DFT results

Formula, Space group, Case, measured, Method, Remark, Result
α-NiMoO4, C2/m, "H substituting for O (site 5 of 5), 1 in 16", undoped NiMoO4 (C2/m): band gap 2.0 eV, HISS, -, calculated widest gap near the Fermi level 3.588 eV; calculated gap between filled and empty levels 3.588 eV; net spin moment of the cell 7 μB; largest spin moment on one atom 1.765 μB
InTe, Fm-3m, "Lu substituting for In, 1 in 16", -, optB88-vdW, -, substitution energy -2.2 eV
TaRuP, "Pnma, no. 62", "Ir at the Ru position, 1 out of 8", -, PET-OMat-S (machine-learned potential), -, substitution energy 0.1 eV
La₂Ir₄InGa₃, "P-4m2, no. 115", -, -, BLYP, -, bulk modulus 110 GPa
(101) U₂O₂Te surface, "I4/mmm, no. 139", 3.7 Å thick, -, PBEsol+U, -, electron affinity 1.9 eV
Ru₆IrAg, "P4/mmm, no. 123", "neutral O interstitial, 32 atoms per supercell, pure elements as reference", -, TM, doubtful: it includes the strain energy of another functional's geometry, formation energy 0.1 eV
silver chromium thiophosphate, "P2/c, no. 13", "Cd at the Ag position, 1 out of 4", -, PET-OMat-S (machine-learned potential), not the ground state; doubtful: it includes the strain energy of another functional's geometry, substitution energy -0.8 eV
BaMg2FeH8, P-3m1, "(10-10) surface, 11.7 Å film", -, DFT (PBEsol), -, surface energy 0.5 J/m²
CaGa₂As₂O₇, "R32, no. 155", "N at the O position (2-fold site), 1 out of 21", -, r2SCAN+rVV10, -, net spin moment of the cell 1 μB; largest spin moment on one atom 0.683 μB
Cd₅S₃Se₂, "C2, no. 5", "neutral S self-interstitial, 30-atom supercell", -, GW (G0W0 from r2SCAN), -, calculated widest gap near the Fermi level 1.380 eV; calculated gap between filled and empty levels 1.380 eV
Ba2TiNbO6, P4/mmm, -, -, DFT (r2SCAN), -, lattice constant a 4.054 Å; lattice constant c 8.098 Å
Ba₂MgAsSb, -, "(100)-oriented film, thickness ≈ 10 Å, indices referred to the ordered cell, Ca substituted for the outermost Ba", -, HSE12s, -, calculated smallest direct gap 1.318 eV
InAl₃AsSb₃, "Cm, no. 8", -, -, hybrid DFT (HSE06), -, lattice constant a 14.37 Å; lattice constant b 4.342 Å; lattice constant c 7.523 Å; density 4.571 g/cm³; mean distance to the nearest neighbour 2.599 Å; β of the conventional cell 100.0 °
(010) Cr₅NiS₈ surface, "P-1, no. 2", 10.3 Å thick, -, DFT (PBEsol), not the ground state; doubtful, density of states within about 0.2 eV of the Fermi level 0.672 states/eV per atom; spin polarisation near the Fermi level 8.15 %; largest spin moment on one atom 1.649 μB
1T-TaS2, P-3m1, "Pb substituting for Ta, 25% Pb", -, r2SCAN+D3(BJ), -, density of states within about 0.4 eV of the Fermi level 0.288 states/eV per atom
TaPt8, I4/mmm, "(001) surface, 3.9 Å film", -, DFT (r2SCAN), -, density of states within about 0.2 eV of the Fermi level 0.892 states/eV per atom
AuCu3, P63/mmc, "Li substituting for Cu, 1 in 18", -, DFT (PBEsol), -, substitution energy -0.6 eV
AuCu5, Cmmm, "neutral Cu vacancy (site 1 of 3), 36-atom cell", -, DFT (r2SCAN), -, density of states within about 0.4 eV of the Fermi level 0.288 states/eV per atom
(100) MgIn₂Ga₂ surface, "P4/mbm, no. 127", 7.2 Å thick, -, WC, doubtful: it includes the strain energy of another functional's geometry, surface energy 0.7 J/m²
Cr₇Se₈, "C2/m, no. 12", "Br at the Se position (site 1 of 3), 1 out of 16", -, PET-OMat-S (machine-learned potential), -, substitution energy 0.6 eV
(10-10) Sc₄AgCu₂Ga surface, "R-3m, no. 166", 6.7 Å thick, -, hybrid DFT (HSE06), -, density of states within about 0.2 eV of the Fermi level 0.629 states/eV per atom
chalcopyrite cadmium silicon diphosphide, -, "Te at the Si position, 1 out of 10", -, DFT (r2SCAN), -, lattice constant a 5.718 Å; lattice constant c 10.71 Å; mean distance from the doped site to its 4 nearest neighbours 2.657 Å; change in volume per atom 3.030 %
(10-10) ScV₂B₆ surface, "P6/mmm, no. 191", 18.1 Å thick, -, DFT (PBEsol), -, work function 5.5 eV
CsRb₂BiF₆, "R3, no. 146", "neutral H interstitial, 40 atoms per supercell, pure elements as reference", -, MS0, doubtful: it includes the strain energy of another functional's geometry, formation energy 2.3 eV